{"compound": "N on O's site with added H near the interface of amorphous Al2O3 on amorphous InGaZnO4", "system": "2.5 Å into the amorphous InGaZnO4 from interface 1", "method": "r2SCAN meta-GGA", "remark": "one site in one model; includes a wider rearrangement of the stack; its depth differs with its charge; the passivant doesn't stay bonded at the defect; not checked against measurements", "H binding energy relative to interstitial H 4.7 Å into a-InGaZnO4, positive if bound, E_F at the VBM of a-InGaZnO4 [eV]": -0.32}